Computed values

rev-vdW-DF2 run on single Ag adatom on clean InAs(110) (remark: the same calculation in r2SCAN+rVV10 missed its lab check on metal adatoms) finished: adatom binding energy relative to the free atom (negative = bound) = -1.661 eV
r2SCAN+rVV10 run on S adatom on Re(0001) (remark: not checked against measurements) finished: adatom binding energy relative to the free atom (negative = bound) = -6.038 eV
r2SCAN+rVV10 run on H adatom on Ir(100) (remark: not checked against measurements) finished: adatom binding energy relative to the free atom (negative = bound) = -3.122 eV
r2SCAN+rVV10 run on isolated Co adatom on Al(111) with 25% Mg in the top layer (remark: this method missed its lab check on metal adatoms; the adatom is metastable, as it's lower once it enters or rearranges the surface; functionals disagree on its spin; the added element's arrangement is assumed) finished: adatom binding energy relative to the free atom (negative = bound) = -3.484 eV
r2SCAN+rVV10 run on W/Pt(111) (single adatom, 1.5% biaxial compression) (remark: this method missed its lab check on metal adatoms; the program warned about an electronic state) finished: adatom binding energy relative to the free atom (negative = bound) = -6.010 eV
rev-vdW-DF2 run on isolated Os adatom on the clean (001) surface of tetragonal β-Mo₂N-type W₂N (remark: the same calculation in r2SCAN+rVV10 missed its lab check on metal adatoms; the adatom is metastable, as it's lower once it enters or rearranges the surface; the surface is metastable, as it has a lower form) finished: adatom binding energy relative to the free atom (negative = bound) = -7.028 eV
rev-vdW-DF2 run on a single Ga adatom on Si(111), with one F on each top Si atom (remark: the same calculation in r2SCAN+rVV10 missed its lab check on metal adatoms; an idealized termination) finished: adatom binding energy relative to the free atom (negative = bound) = -1.653 eV
HSE06+D3(BJ)//r2SCAN+rVV10 run on single Si adatom on clean GaAs(110) (remark: not checked against measurements; the adatom is metastable, as it's lower once it enters or rearranges the surface) finished: adatom binding energy relative to the free atom (negative = bound) = -2.928 eV
DFT-PBEsol run on single ruthenium adatom supported on monolayer PtSe₂ in the 1T phase (remark: the same calculation in r2SCAN+rVV10 missed its lab check on metal adatoms) finished: adatom binding energy relative to the free atom (negative = bound) = -3.969 eV
rev-vdW-DF2 run on single Ag adatom on clean InP(110) (remark: the same calculation in r2SCAN+rVV10 missed its lab check on metal adatoms) finished: adatom binding energy relative to the free atom (negative = bound) = -1.701 eV
r2SCAN+rVV10 run on isolated Mo adatom on Ti(0001) under 3% biaxial tensile strain (remark: this method missed its lab check on metal adatoms; functionals disagree on its spin) finished: adatom binding energy relative to the free atom (negative = bound) = -3.946 eV
RPBE run on one Ga atom adsorbed on the (111) face of TiN terminated by NH in place of every atom of the next N plane (remark: the same calculation in r2SCAN+rVV10 missed its lab check on metal adatoms; an idealized termination) finished: adatom binding energy relative to the free atom (negative = bound) = -1.684 eV
r2SCAN+rVV10 run on single Al adatom on the diamond(111)–H surface at full termination, one H per top C site (remark: this method missed its lab check on metal adatoms) finished: adatom binding energy relative to the free atom (negative = bound) = -0.286 eV
DFT-PBEsol run on a single Ta adatom on Cu(111) under 1.5% of biaxial compression (remark: the same calculation in r2SCAN+rVV10 missed its lab check on metal adatoms) finished: adatom binding energy relative to the free atom (negative = bound) = -4.558 eV
rev-vdW-DF2 run on single antimony adatom supported on monolayer ZrS₂ in the 1T phase (remark: not checked against measurements) finished: adatom binding energy relative to the free atom (negative = bound) = -1.166 eV
r2SCAN+rVV10 run on Cu/Ag(111) (single adatom, 3% biaxial compression) (remark: this method missed its lab check on metal adatoms) finished: adatom binding energy relative to the free atom (negative = bound) = -2.611 eV
r2SCAN+rVV10 run on one Ta adatom on a bare (010)-oriented NiSi surface (Pnma cell with its shortest axis along b) (remark: this method missed its lab check on metal adatoms; the adatom is only metastable, as it can enter the surface; a lower site may have been missed; the adatom is metastable, as it's lower once it enters or rearranges the surface; the thin slab distorts; the surface is metastable, as it has a lower form) finished: adatom binding energy relative to the free atom (negative = bound) = -7.633 eV
rev-vdW-DF2 run on single P adatom on clean MgO(100) (remark: not checked against measurements) finished: adatom binding energy relative to the free atom (negative = bound) = -1.278 eV
DFT-PBEsol run on C adatom on Rh(110) (remark: not checked against measurements) finished: adatom binding energy relative to the free atom (negative = bound) = -8.274 eV
HSE06+D3(BJ)//r2SCAN+rVV10 run on one C adatom on a single-layer h-BN sheet (remark: not checked against measurements; the adatom is metastable, as it's lower once it enters or rearranges the surface) finished: adatom binding energy relative to the free atom (negative = bound) = -1.005 eV
r2SCAN+rVV10 run on Re adatom on Ni(100) (remark: this method missed its lab check on metal adatoms; the adatom is metastable, as it's lower once it enters or rearranges the surface) finished: adatom binding energy relative to the free atom (negative = bound) = -5.140 eV
RPBE run on Co/Ru(0001) (single adatom, 1.5% biaxial compression) (remark: the same calculation in r2SCAN+rVV10 missed its lab check on metal adatoms) finished: adatom binding energy relative to the free atom (negative = bound) = -3.481 eV
RPBE run on Mn adatom on Pd(100) (remark: the same calculation in r2SCAN+rVV10 missed its lab check on metal adatoms; the slab's magnetism may be an artefact) finished: adatom binding energy relative to the free atom (negative = bound) = -3.534 eV
r2SCAN+rVV10 run on Pb adatom on Mo(110) (remark: this method missed its lab check on metal adatoms) finished: adatom binding energy relative to the free atom (negative = bound) = -4.185 eV
r2SCAN+rVV10 run on a single Cu adatom on one layer of pseudomorphic Ru on W(110) (remark: this method missed its lab check on metal adatoms; the slab's magnetism may be an artefact; the clean slab's structure differs between functionals; the added element's arrangement is assumed) finished: adatom binding energy relative to the free atom (negative = bound) = -6.019 eV
r2SCAN+rVV10 run on Si adatom on Nb(110) (remark: not checked against measurements) finished: adatom binding energy relative to the free atom (negative = bound) = -5.324 eV
DFT-PBEsol run on a single Rh adatom on monolayer MoSe2 (remark: the same calculation in r2SCAN+rVV10 missed its lab check on metal adatoms) finished: adatom binding energy relative to the free atom (negative = bound) = -3.542 eV
r2SCAN+rVV10 run on single Ga adatom on clean RuAl(110) (remark: this method missed its lab check on metal adatoms; the program warned about an electronic state; the slab's magnetism may be an artefact) finished: adatom binding energy relative to the free atom (negative = bound) = -4.006 eV